r²SCAN+rVV10 run on MoSi-terminated Mo5Si3(110) (W5Si3 type) covered by Au(111) finished: W_sep = 3.19 J/m^2, interfacial work of adhesion (bounded above by 2γ of the metal) = 2.45 J/m^2, angle of contact = 0 deg, interlayer distance at the interface = 1.90 Å
r²SCAN with hybrid band edges run on amorphous Si0.7Tm0.3O1.85/GaN interface (remark: a learned potential made the glass; this method failed a lab check: barrier for electrons; 4f levels left out) finished: conduction-band edge of Si0.7Tm0.3O1.85 above that of GaN = 3.386 eV
r²SCAN+rVV10 run on MoSe2(0001) on a MgAl2O4(111) substrate finished: W_sep = 0.77 J/m^2, shortest nearest-neighbour distance across the interface = 2.43 Å, potential step due to the interface dipole = 0.61 eV
a dielectric-dependent hybrid+SOC run on BiInO3/LaSc0.5Lu0.5O3 on BiInO3(001) finished: valence-band edge of BiInO3 above that of LaSc0.5Lu0.5O3 = 0.613 eV, calculated E_g(BiInO3) = 3.432 eV, calculated E_g(LaSc0.5Lu0.5O3) = 6.326 eV
r²SCAN+rVV10 run on TlSbTe2(0001) on a SiO2(101) (P41212) substrate finished: shortest nearest-neighbour distance across the interface = 2.33 Å, potential step due to the interface dipole = -3.11 eV
r²SCAN+rVV10 with HSE06 band edges run on R-3m RbTbS2(10-14) on F-43m ScNiSb(110) (remark: 4f levels left out) finished: valence-band edge of RbTbS2 above that of ScNiSb = -2.21 eV, conduction-band edge of RbTbS2 above that of ScNiSb = 0.55 eV
r²SCAN+rVV10 with HSE06 band edges run on Cmc21 Ag2GeS3(110) on F-43m GaSb(110) finished: valence-band edge of Ag2GeS3 above that of GaSb = -1.06 eV, conduction-band edge of Ag2GeS3 above that of GaSb = -0.05 eV
r²SCAN with hybrid band edges run on amorphous Sr0.6Ta0.4O1.6/4H-SiC interface (remark: a learned potential made the glass; this method failed a lab check: barrier for electrons) finished: conduction-band edge of Sr0.6Ta0.4O1.6 above that of 4H-SiC = -0.129 eV